SrCa2Se3 (P-3m1); DFT-LDA; effective mass of electrons: 0.36 m₀
Cd3Mg2SSe4 (R3m); HSE06 hybrid DFT; effective mass of electrons: 0.17 m₀
SrAl2TiO6 (R-3); DFT (PBEsol); effective mass of electrons: 2.33 m₀
CsO4Br (F-43m); DFT (PBEsol); effective mass of electrons: 0.70 m₀
InGa3Al4P8 (R3m); r2SCAN meta-GGA; effective mass of electrons: 0.36 m₀
Cu2Al2S3O (Pm); r2SCAN meta-GGA; effective mass of electrons: 0.31 m₀
InAlBSb3 (Pmn21); TASK; effective mass of electrons: 0.07 m₀
NaGaGeBrCl5 (P1); DFT (PBEsol); effective mass of electrons: 0.69 m₀
BaMg2P2O8 (R-3); DFT (PBEsol); effective mass of electrons: 0.43 m₀
MgZn3STe3 (R3m); PBEsol+U+SOC; effective mass of electrons: 0.12 m₀
MgSc2HfO6 (R-3); DFT (PBEsol); effective mass of electrons: 2.50 m₀
Sr2Au2AsPO8 (Amm2); r2SCAN+D3(BJ); effective mass of electrons: 0.45 m₀